Computed values

PET-MAD-S 1.6 (machine-learned potential) predicts that palladium diselenide [P63/mmc, hexagonal] (at 3 GPa) has an enthalpy difference with respect to the octahedral 1T structure of 317.8 meV/atom.
PBE+D3(BJ) gives hafnium diselenide [Pa-3, cubic] (at 2 GPa) an enthalpy difference with respect to the octahedral 1T structure of 284.1 meV/atom.